Computed values

Rb2MoOBr5 [I4mm] was studied in DD-PBE0, where its calculated band gap Eg equals 3.6 eV.
Within DFT (LDA), Bi3SbTe6 [Cm] is found to have a calculated band gap Eg of 0.2 eV.
ruthenium(III) oxide [C2/c] (in the Nb2O3 lattice) was studied in DFT (LDA), where its calculated band gap Eg equals 0.0 eV.
silver zinc phosphate [I-4] (under biaxial strain of +1.6% in the (001) plane, other dimensions fixed) was studied in revM06, where its calculated band gap Eg equals 5.8 eV.
Within SCAN0, Ge2N2O [Imm2] (ε_biax = -0.8% in the (001) plane) is found to have a calculated band gap Eg of 5.3 eV.
In4AlPSb4 [R3m] was studied in HISS (remark: doubtful), where its calculated band gap Eg equals 0.3 eV.
Within DFT-r2SCAN, La2GaGe3 [C2] is found to have a calculated band gap Eg of 0.0 eV.
Within DFT-PBEsol, chalcopyrite zinc germanium phosphide [I-42d] is found to have a calculated band gap Eg of 1.1 eV. Experimentally, it has a band gap of 2.1 eV (single crystal, 300 K).